Computed values

LDA predicts that a two-dimensional (2D) nanosheet of BiSbSeTe2 (space group #160) (1 layer) has an electron affinity χ of 4.4 eV. PBE predicts that the (010) face of OsSbSe (space group #14) (9.5 Å film) (remark: doubtful: it includes the strain energy of another functional's geometry) has a surface energy of 1.2 J/m2. PBE gives the (10-10) face of scandium gallium nitride (Sc2GaN3) (space group #164) (8.2 Å film) an electron affinity χ of 3.4 eV. r²SCAN predicts that Ge_{Ga} in aluminum gallium oxide (Al3GaO6) (space group #8) (1 in 4) (remark: doubtful: it includes the strain energy of another functional's geometry) has a substitution energy E_sub of 3.3 eV. PBE+U gives TiGe2O6 (space group C2) (remark: doubtful: it includes the strain energy of another functional's geometry) a mixing energy relative to GeO2 and TiO2 in the P3221 structure of -5.906 meV per atom. PBE gives MgCdO2 (space group P4/mmm) a volume per atom of 12 Å3/atom. PET-OMAD-S (machine-learned potential) gives the (11-20) surface of wurtzite InP (space group P63mc) (8.4 Å film) a surface energy of 0.6 J/m2. When InP (F-43m) is measured, the surface energy is 0.86 J/m² (single crystal, (110) face, indentation bend fracture). LDA gives I_{Te} (next to 6 Ge) in Ge2SbAuTe5 (space group #156) (1 in 20) an electronic density of states near the Fermi level (within about 0.4 eV) of 0.479 states/eV per atom. r²SCAN gives neutral V_{C} in CdZnC2O6 (space group #148) (40-atom cell) a mean outward NN displacement Δr around the defect of -0.037 Å and a largest displacement of a host atom of 0.144 Å. WC predicts that the (010) face of Nb-W-Mo compound NbWMo2 (space group #35) (4.5 Å film) has a workfunction of 4.3 eV. PET-MAD-S 1.6 (machine-learned potential) gives a neutral Ge vacancy (next to 4 Ge) in SiGe (space group I-4m2) (30-atom cell, Si-rich) a formation enthalpy of 2.9 eV. MACE-MPA-0 (machine-learned potential) predicts that neutral V_{O} (next to 1 Ge, 1 Si and 1 Sn) in Si2SnGeO8 (space group #35) (24-atom cell, from the pure elements) has a formation enthalpy of 4.9 eV. PBE gives the (110) face of In-Al compound InAl3 (space group #47) (4.8 Å film) (remark: doubtful) an electronic density of states near the Fermi level (within about 0.2 eV) of 0.545 states/eV per atom. PBE predicts that As_{Si} (next to 1 Co, 3 Si and 3 V) in vanadium cobalt silicide (VCo2Si6) (space group #164) (1 in 24) has a lattice constant a of 3.665 Å, a c lattice constant of 10.65 Å, an average of the 7 shortest interatomic distances from the doping site of 2.542 Å and a change in average atomic volume of 0.610 %. HSE06@PBE predicts that the (11-20) face of GaBP2 (space group #156) (5.2 Å film) has a calculated E_gap of 0.7 eV. PBEsol gives Mn_{Co} in Fe-Co-Ni compound FeCoNi (space group #107) (1 in 9) a substitution energy E_sub of 0.2 eV. r²SCAN predicts that Pt3NiSi4 (space group Pm) has an electronic density of states near the Fermi level (within about 0.4 eV) of 0.271 states/eV per atom. PET-OMat-S (machine-learned potential) predicts that the (110) face of yttrium scandium nitride (Y2Sc3N5) (space group #139) (4.7 Å film) has a surface energy of 0.9 J/m2. LDA gives the (001) face of Ru-Rh compound Ru2Rh (space group #15) (4.2 Å film) a mean NN distance of 2.490 Å, a z_max − z_min of the slab's atomic positions of 2.118 Å and a minimum interatomic distance of 2.458 Å. PBEsol+D3 predicts that tin zinc selenide (SnZnSe2) (space group #160) has a bulk modulus K of 39 GPa. PBEsol predicts that dolomite-type BaB2TiO6 (space group R-3) (remark: doubtful: it includes the strain energy of another functional's geometry) has a formation energy of -2.9 eV atom⁻¹. PBE predicts that a slab cut parallel to the (100) plane of Mg-Zn compound MgZn (about 8 Å thick ({11-20} on the underlying hexagonal axes)) has a calculated E_gap of 0.0 eV. LDA gives rhombohedral In2O3 a calculated smallest direct gap of 1.345 eV. In experiments on In2O3 (cubic, Ia-3), the band gap is 2.8 eV. PBEsol gives a slab cut parallel to the (110) plane of zinc cadmium oxide (ZnCdO2) (about 9 Å thick ({100} on the underlying cubic axes), with Sr for the outermost Cd) a workfunction of 2.6 eV. rev-vdW-DF2 predicts that Sc2Ge2S5 (space group P-3m1) has a calculated smallest direct gap of 0.944 eV. SevenNet-0 (machine-learned potential) predicts that SnGe3F8 (space group #5) has a volume per atom of 18 Å3/atom. SevenNet-l3i5 (machine-learned potential) gives indium aluminum oxide (InAlO3) (space group #167) a C44 of 86.59 GPa, a highest Gamma-point phonon wavenumber of the calculated cell of 697.2 1/cm, a Poisson's ratio (Hill) of 0.341, a longitudinal wave velocity of the polycrystalline aggregate of 6.407 km s⁻¹, a polycrystalline transverse sound velocity of 3.148 km s⁻¹ and a θ_D from elastic constants of 484.4 K. PBE predicts that the (010) face of Mg2STe (space group #8) (8.7 Å film) has a mean NN distance of 2.506 Å, a z_max − z_min of the slab's atomic positions of 7.483 Å and a minimum interatomic distance of 2.376 Å. MACE-MPA-0 (machine-learned potential) gives Cd2SeSO8 (space group Amm2) a formation energy of -1.3 eV atom⁻¹. LDA gives a two-dimensional (2D) nanosheet of Hf3S4Se2 (space group #8) (2 layers) an ionisation energy of 6.0 eV. MACE-MPA-0+D3(BJ) (machine-learned potential) gives Mo3SeS5 (space group #8) (remark: without LO-TO splitting) a highest optical phonon frequency at Γ of 470 1/cm. PBE predicts that neutral V_{C} (site 1 of 2) in tantalum niobium carbide (TaNb2C3) (space group #71) (30-atom cell) has an electronic density of states near the Fermi level (within about 0.4 eV) of 0.370 states/eV per atom.